Calculated properties

- RhCp(CO)2 adsorbed on Al/Rh-terminated RhAl(110): rev-vdW-DF2 d_min(Rh–Al), adsorbate Rh to surface Al 2.56 Å, shortest bond from adsorbate Rh to surface Rh 2.81 Å, d_min(C–Rh), adsorbate C to surface Rh 2.00 Å, max. Rh-C bond length (adsorbate) 2.34 Å, longest C-C bond length in the adsorbate 1.44 Å, C–O bond length in the adsorbate 1.19 Å